Simulation summary

a free-standing (100) film of 6 cation layers cut from polar orthorhombic (Pca21) HfO2 (polar axis c, with 4 H2O taken up on each face per 25 Å² cell) was studied in r²SCAN+rVV10 (remark: not checked against measurements), where its mean QTAIM charge of the cations in cation plane 1 from the surface (top and bottom averaged) equals 2.68 e, its mean QTAIM charge of the cations in cation plane 2 from the surface (top and bottom averaged) equals 2.66 e and its mean QTAIM charge of the cations in cation plane 3 from the surface (top and bottom averaged) equals 2.66 e.
a vacuum-separated Hf$_{0.5}$Zr$_{0.5}$O$_2$ (010) slab containing 6 cation planes and constructed from the non-centrosymmetric orthorhombic structure (space group Pca2_1) (pristine surfaces, applied biaxial strain -1.5%, c-axis polarization, Hf and Zr occupying alternate cation planes) was studied in r²SCAN+rVV10 (remark: not checked against measurements), where its mean QTAIM charge of the cations in cation plane 1 from the surface (top and bottom averaged) equals 2.58 e, its mean QTAIM charge of the cations in cation plane 2 from the surface (top and bottom averaged) equals 2.66 e and its mean QTAIM charge of the cations in cation plane 3 from the surface (top and bottom averaged) equals 2.67 e.
Within r²SCAN+rVV10, an unsupported (010) nanosheet comprising 6 cationic layers of antipolar Pbca-ZrO$_2$ (hkl in the 10.1 × 5.3 × 5.1 Å cell setting, O → 2 F substitution at a coverage of 2 per 51 Å² on each surface) (remark: not checked against measurements) is found to have a mean QTAIM charge of the cations in cation plane 1 from the surface (top and bottom averaged) of 2.70 e, a mean QTAIM charge of the cations in cation plane 2 from the surface (top and bottom averaged) of 2.68 e and a mean QTAIM charge of the cations in cation plane 3 from the surface (top and bottom averaged) of 2.68 e.